crystal, symmetry, method, average volume per atom [Å3/atom]
TlBa2Ca3Cu4O11, "Pmm2, No. 25", DFT-r2SCAN, 13